{"formula": "platinum replacing one host atom in the outermost plane of the tungsten (110) surface", "xc": "r²SCAN+rVV10 on rescaled rev-vdW-DF2 geometries", "remark": "the same calculation in rev-vdW-DF2 missed its lab check on pure metals", "Pt_W defect formation energy with chemical potentials from solid Pt and solid W [eV]": -0.81, "segregation energy E_seg with respect to the same type of site at a depth of 4.4 Å (negative if this site is favoured) [eV]": -1.78}
{"formula": "electron-induced heterolytic cleavage SnHBr3 → SnHBr2⁺ + Br⁻ in the gas phase", "xc": "CCSD(T)//ωB97X-D3(BJ)", "remark": "not checked against measurements", "thermochemical reaction threshold ΔE(0 K) [eV]": 7.84}
{"formula": "clean Ru(0001) surface", "case": "(benzene)(1,3-cyclohexadiene)ruthenium adsorbed on a full inhibitor layer of acetylacetone (enol) (bound by Hacac → C5H7O2* + ½ H2; 2.5 per nm²), supercell area of 1.57 nm²", "xc": "optB88-vdW//r²SCAN+rVV10", "remark": "not checked against measurements", "non-dissociative adsorption energy (negative if bound) [eV]": -1.02}
{"formula": "the reaction SiH3N(CH3)2* → N(CH3)2* + SiH3* on Si-terminated IrSi(011) (axes b < a < c)", "xc": "optB88-vdW//rev-vdW-DF2", "remark": "the same calculation in rev-vdW-DF2 missed its lab check; a pose with a barely broken bond is lower; it probably has a faster way to split; only an estimate, as no saddle converged", "activation energy (E_a) relative to the adsorbed reactant state [eV]": 0.34}
{"formula": "vapor-phase elimination of atomic Cl from MoOCl(NH2) to give MoO(NH2)", "xc": "CCSD(T)//ωB97X-D3(BJ)", "remark": "not checked against measurements; some of this molecule's thresholds have a large triples correction; a ground state's spin is unsure", "bond cleavage energy at 0 K [eV]": 4.38}
{"formula": "gas-phase fragmentation of the P(SiH3)⁻ anion to P⁻ + SiH3", "xc": "ωB97M-V//ωB97X-D3(BJ)", "remark": "not checked against measurements", "energy change on dissociation at 0 K [eV]": 3.59}
{"formula": "AlN(10-10) surface terminated by one NH2 per top-layer Al and one H per top-layer N", "case": "reaction N-H* + MoO2Cl2 → N-MoO2Cl* + HCl (first ligand exchange), surface supercell of 0.93 nm²", "xc": "RPBE//r²SCAN+rVV10", "remark": "r2SCAN+rVV10 missed its lab check on barriers; a lower path may exist", "surface reaction barrier from the adsorbed reactant, E_act [eV]": 0.48, "relative energy of the transition state (zero = separated reactants) [eV]": 0.37, "reverse reaction barrier relative to the adsorbed product state [eV]": 0.49, "overall activation energy, largest rise from any state to a later one, with desorption included [eV]": 0.69}
{"formula": "a single Ir adatom at a B step (with a triangular microfacet), with Zn in every second site of its edge, of Ir(111)", "xc": "RPBE", "remark": "the same calculation in r2SCAN+rVV10 missed its lab check on barriers; the adatom is metastable, as it's lower once it enters or rearranges the surface; the added element's arrangement is assumed", "hop barrier on the terrace at the top of the step [eV]": 0.406, "barrier to adatom hopping along the ascending step edge, on the lower terrace side [eV]": 0.611, "step-down diffusion barrier via the hopping mechanism, relative to the upper-edge site [eV]": 0.997, "Ehrlich–Schwoebel barrier for hopping (step-descent saddle energy minus terrace saddle energy) [eV]": 0.322, "step-descent barrier by exchange, from the upper step edge [eV]": 0.298, "ES barrier for descent by exchange, E_saddle(step) − E_saddle(terrace) [eV]": -0.377}